Simulation summary

Sc3Zr5Si (Fmm2) by optB88-vdW (remark: doubtful: it includes the strain energy of another functional's geometry) → energy of mixing from Sc8Si and Zr8Si in the I4/mmm structure -4.447 meV/atom